formula; space group; system; theory; remark; result
Ca2VO3; C2/m, no. 12; Zr(V), 1 in 8; DSH; -; "calculated largest gap near E_F 1.773 eV; calculated ε(lowest unoccupied) − ε(highest occupied) 1.348 eV; cell spin magnetic moment 1 μ_B; max. atomic spin moment m_s 2.469 μ_B"
Ta5NbN3; R3; Ti substituting for Ta (site 3 of 3), 1 in 20; DFT (r2SCAN); -; "unit cell dimension a 5.329 Å; lattice parameter c 14.66 Å; mean dopant–neighbour distance over the 3 closest atoms 2.119 Å; atomic volume change ΔΩ/Ω_0 -0.318 %"
K2SrZn2S4; C2/m, no. 12; -; PBEsol+D3(BJ); doubtful: it includes the strain energy of another functional's geometry; formation enthalpy -1.46 eV/atom
Sr5Nb3VO15; P3m1, no. 156; -; DFT-PBEsol; -; V/N 12.8 A^3/atom
Cu2HfSe2S; P21/m, no. 11; -; MS2; -; electron effective mass m* 0.52 m0
In2Ga3Sb5; I-4m2; neutral In vacancy, 30-atom cell, from the pure elements; PET-MAD-S 1.6+D3(BJ) (machine-learned potential); -; formation enthalpy 2.36 eV
LaCuS2; P3m1, no. 156; (11-20) facet, 6.1 Å film; DFT (r2SCAN); -; "mean distance to the closest neighbouring atom 2.398 Å; film thickness measured between the outermost atomic centers 4.333 Å; shortest interatomic distance d_min 2.222 Å"
Au9In3Bi2Sb; R3; -; DFT-PBEsol; -; V/N 22.2 A^3/atom